First-principles data

| Crystal | Space group | Case | Method | Remark | Strain along the (0001) plane normal [%] |
|---|---|---|---|---|---|
| MoSe2Te2W | P3m1 | -1.5% biaxial strain in the (0001) plane | PBE+D3(BJ) | - | 0.637 |
| GeSi2 | P-3m1 | -2% biaxial strain in the (0001) plane | GGA-PBEsol | - | 0.886 |
| Al2GaInO6 | R3 | -0.75% biaxial strain in the (0001) plane | GGA-PBEsol | - | 0.521 |
| Al4TeSeS2 | P3m1 | +1.5% biaxial strain in the (0001) plane | PBE+D3(BJ) | - | -0.911 |
| HgZn3S4 | P3m1 | -0.75% biaxial strain in the (0001) plane | GGA-PBE | - | 0.474 |
| Sc2Ge2Te5 | P-3m1 | -1% biaxial strain in the (0001) plane | rVV10 | - | 0.745 |
| Hf2Ti2CN3 | R3m | +2% biaxial strain in the (0001) plane | GGA-PBE | - | -1.215 |
| Chevrel-phase LiMo6Se8 | - | -1.5% biaxial strain in the (0001) plane | GGA-PBEsol | - | 1.045 |
| AlN2Y | P3m1 | -0.8% biaxial strain in the (0001) plane | GGA-PBEsol | - | 0.930 |
| MoN | P63/mmc | +1% biaxial strain in the (0001) plane | GGA-PBEsol | - | -0.516 |
| Ga3InSe3Te | P3m1 | -1.5% biaxial strain in the (0001) plane | PBE+D3(BJ) | - | 0.849 |
| CN4TaW4 | P-6m2 | +1% biaxial strain in the (0001) plane | GGA-PBE | - | -0.620 |
| BrINi | R3m | -1% biaxial strain in the (0001) plane | rev-vdW-DF2 | - | 0.681 |
| CdGeSb2Te5 | P3m1 | -0.75% biaxial strain in the (0001) plane | rev-vdW-DF2 | - | 0.816 |
| VGe2Sb | R3m | +3.6% biaxial strain in the (0001) plane | GGA-PBEsol | - | -2.335 |
| BiFeO3 | R3c | +1% biaxial strain in the (0001) plane | GGA-PBEsol | not the ground state | -0.991 |
| Ge3Ru4Si | R3 | +1% biaxial strain in the (0001) plane | r²SCAN | - | -0.542 |
| CoFe5 | P-3m1 | -0.8% biaxial strain in the (0001) plane | GGA-PBE | - | 0.232 |
| Cd2S3Se2Zn3 | R3m | -0.8% biaxial strain in the (0001) plane | LDA | - | 0.602 |
| MnB2 | P6/mmm | +3% biaxial strain in the (0001) plane | GGA-PBEsol | - | -2.102 |
| layered LiNiO2 | R-3m | -0.75% biaxial strain in the (0001) plane | GGA-PBE | - | 0.494 |
| Ga2GeTe4 | R3m | +0.8% biaxial strain in the (0001) plane | rev-vdW-DF2 | - | -0.846 |
| TlBiSe2 | R-3m | +1.2% biaxial strain in the (0001) plane | GGA-PBEsol | - | -1.412 |
| Mo2SSe2Te | P3m1 | +0.75% biaxial strain in the (0001) plane | PBE+D3(BJ) | - | -0.257 |